Computed values

When calcium peroxide (Immm, No. 71) (at p = 2.5 GPa) is calculated with r²SCAN, the minimum optical phonon frequency ω_min at the Γ point (imaginary modes negative) is 245.4 cm^-1, the orientation-averaged phonon thermal conductivity at 300 K is 15.26 W/(m K) and the orientation-averaged phonon thermal conductivity at 300 K for isotopically pure material is 15.41 W/(m K).